DFT results

crystal  system  method  remark  result
first intermediate in the aqueous cleavage of the Si-N bond of Si(NH2)3-NH2 (a cluster model of silicon nitride) by HF with acetic acid  3 further explicit waters, etchant at 1 mol/L, its parts already together, associative path; at this point: adduct  ωB97M-V/SMD//B3LYP-D4  -  Si-N WBO (bond to leaving group) 0.41; IAO net charge q(Si) of the central atom 1.78 e; IAO charge on the leaving N -0.78 e; WBI(Si–F, new bond) 0.49
gaseous ZnCl2(py)  name: dichloro(pyridine)zinc  ωB97M-V without VV10//ωB97X-D3(BJ)  -  magnitude of the dipole moment 8.40 D
F2 on TiN(111) with the next N layer replaced by a full layer of O  coverage 1.08 per nm², reacted: split into 2 × F (on Ti), 1 F-F bond opened  r²SCAN+rVV10  not checked against measurements; an idealized termination; other products may be lower  adsorption energy of the reacted state relative to the gas-phase molecule (negative if exothermic) -8.43 eV
crystalline InGaZnO4 (R3m) at a substitutional B doping level of 3.1×10²¹/cm³ (In-site fraction 25%)  non-SOC calculation, crystal with distinct Ga and Zn layers, ordered array of charge-neutral dopants, local symmetry Cs, undoped lattice constants from r2SCAN  r²SCAN  not checked against measurements  calculated Eg (undoped host) 1.748 eV